Simulation summary

Calculations on the band of the antisymmetric C-H stretch of CH3 bonded to N (the higher in wavenumber of 2 such; 5 modes per cell) at the reacting site after the step O-H* + Mo(NMe2)4 → O-Mo(NMe2)3* + HNMe2 on α-cristobalite SiO2(101) with 4.9 single silanols per nm² (1.6 nm² cell) with rev-vdW-DF2 (remark: the product may have lower forms) yield an average length of the bonds undergoing the stretching vibration of 1.100 angstrom.